Calculated properties

Task: estimate the TASK result for substitutional N on the O site near the amorphous Al2O3/bixbyite In2O3(001) interface (7.2 Å into the bixbyite In2O3 from interface 1) (remark: one site in one model; one charge is only metastable; the defect moves or rebonds away from this site; an unsure charge correction; the same calculation in HSE06 missed its lab check).
Answer: transition level above valence band of bixbyite In2O3 (+5/+4) -0.01 eV